DFT results

compound, system, theory, remark, result
amorphous In-Ga-Zn-O (In:Ga:Zn = 4:1:1), "In atom (bonded to 5 O at 2.05 to 2.19 Å), no defects, quench #3", r2SCAN with semicore states, "such values missed their lab check, which had only other elements; a learned potential made the glass", indium-115 quadrupolar coupling C_Q -207 MHz
amorphous In-Ga-Zn-O (In:Ga:Zn = 4:2:3), "In atom (bonded to 5 O; 3.25 Å from the defect) at interstitial H (charge +1; as a hydroxyl; nearest metals Zn at 2.2 Å, Zn at 2.6 Å, In at 2.6 Å, In at 2.7 Å and In at 2.8 Å)", r²SCAN, "such values missed their lab check, which had only other elements; a learned potential made the glass", indium-115 quadrupolar coupling C_Q 167 MHz; electric field gradient asymmetry parameter 0.39
amorphous In-Ga-Zn oxide (In:Ga:Zn = 10:1:1), "In atom (bonded to 6 O at 2.12 to 2.21 Å), defect-free, quenched sample 3", r²SCAN, "such values missed their lab check, which had only other elements; a learned potential made the glass", indium-115 quadrupolar coupling C_Q 72 MHz; electric field gradient asymmetry parameter 0.74
InGaZnO4 with an amorphous structure, "In atom (bonded to 6 O; 3.39 Å from the defect) at an O vacancy (charge +2; the missing O was bonded to 2 In, 1 Ga and 1 Zn; nearest metals Ga at 2.1 Å, In at 2.4 Å, Zn at 2.6 Å, In at 2.8 Å and Zn at 3.2 Å)", HSE06 on r2SCAN geometries, "such values missed their lab check, which had only other elements; a learned potential made the glass; includes a lasting rearrangement of the glass", indium-115 quadrupolar coupling C_Q 245 MHz
In2O3 with an amorphous structure, "In atom (bonded to 5 O at 2.05 to 2.20 Å), no defects, quench #3", r²SCAN, "such values missed their lab check, which had only other elements; a learned potential made the glass", indium-115 quadrupolar coupling C_Q -185 MHz; electric field gradient asymmetry parameter 0.56
a-InGaO (In:Ga = 3:1), "In atom (with a share of the trapped electrons; neighbours O at 2.12, 2.14, 2.16 and 2.27 Å; nearest metal In at 2.86 Å; 4.28 Å from the defect) at interstitial H (charge -1; as a hydroxyl; nearest metals Ga at 2.4 Å, Ga at 2.5 Å, In at 2.7 Å, Ga at 2.8 Å and In at 3.0 Å)", r²SCAN, "such values missed their lab check, which had only other elements; a learned potential made the glass; it may ionize in a larger cell; metals trap two of the electrons, and in HSE06 such forms are almost never as stable as charge +1; includes a lasting rearrangement of the glass", indium-115 quadrupolar coupling C_Q -67 MHz; electric field gradient asymmetry parameter 0.43
amorphous In-Ga-Zn-O (In:Ga:Zn = 5:1:3), "In atom (bonded to 6 O at 2.09 to 2.30 Å), no defects, quench #3", r2SCAN with semicore states, "such values missed their lab check, which had only other elements; a learned potential made the glass", indium-115 quadrupolar coupling C_Q -206 MHz
a-InGaO (In:Ga = 1:5), "In atom (bonded to 6 O; 3.26 Å from the defect) at an O vacancy (charge +2; the missing O was bonded to 2 In and 2 Ga; nearest metals Ga at 2.0 Å, In at 2.4 Å, In at 3.0 Å, Ga at 3.1 Å and In at 3.3 Å)", r²SCAN, "such values missed their lab check, which had only other elements; a learned potential made the glass; includes a lasting rearrangement of the glass", indium-115 quadrupolar coupling C_Q -351 MHz; electric field gradient asymmetry parameter 0.17
a-InGaO (In:Ga = 1:1), "In atom (bonded to 6 O; 3.81 Å from the defect) at an O vacancy (charge +2; the missing O was bonded to 2 In and 1 Ga; nearest metals In at 2.1 Å, In at 2.4 Å, Ga at 2.6 Å, Ga at 3.6 Å and In at 3.7 Å)", r²SCAN, "such values missed their lab check, which had only other elements; a learned potential made the glass; includes a lasting rearrangement of the glass", indium-115 quadrupolar coupling C_Q -277 MHz; electric field gradient asymmetry parameter 0.29
amorphous In-Ga-Zn-O (In:Ga:Zn = 3:1:2), "In atom (bonded to 5 O; 3.95 Å from the defect) at an O vacancy (charge +2; the missing O was bonded to 3 In and 1 Zn; nearest metals Zn at 1.9 Å, In at 2.3 Å, In at 2.4 Å, In at 2.6 Å and In at 3.4 Å)", LAK on r2SCAN geometries, "such values missed their lab check, which had only other elements; a learned potential made the glass; includes a lasting rearrangement of the glass", indium-115 quadrupolar coupling C_Q -198 MHz
amorphous In-Ga-Zn-O (In:Ga:Zn = 1:1:2), "In atom (bonded to 5 O at 2.05 to 2.13 Å), no defects, quench #5", LAK on r2SCAN geometries, "such values missed their lab check, which had only other elements; a learned potential made the glass", indium-115 quadrupolar coupling C_Q -188 MHz
amorphous In-Ga-Zn oxide (In:Ga:Zn = 3:2:1), "In atom (neighbours O at 2.12, 2.16, 2.16 and 2.22 Å; H at 1.79 Å; nearest metal In at 3.23 Å; 1.79 Å from the defect) at an O vacancy holding one H (charge -1; as H on metal; the missing O was bonded to 2 In, 1 Ga and 1 Zn; nearest metals Ga at 2.1 Å, In at 2.1 Å, Zn at 2.4 Å, In at 2.5 Å and In at 3.6 Å)", r²SCAN, "such values missed their lab check, which had only other elements; a learned potential made the glass; metals trap two of the electrons, and in HSE06 such forms are almost never as stable as charge +1; includes a lasting rearrangement of the glass", indium-115 quadrupolar coupling C_Q 375 MHz; electric field gradient asymmetry parameter 0.52